According to DFT-r2SCAN, a Zn atom (neighbours O at 1.88, 1.93 and 1.94 Å; nearest metal In at 3.00 Å; 2.14 Å from the defect) at an O vacancy (charge +1; the missing O was bonded to 3 In and 1 Zn; nearest metals In at 2.0 Å, Zn at 2.1 Å, In at 2.2 Å, In at 2.6 Å and Zn at 3.6 Å) in amorphous In-Ga-Zn oxide (In:Ga:Zn = 2:1:2) (remark: a learned potential made the glass; this form is never the stable one in HSE06) has a net s spin on the atom (in its PAW sphere) of 0.003 electrons, a net p spin on the atom (in its PAW sphere) of 0.008 electrons and a net d spin on the atom (in its PAW sphere) of 0.009 electrons.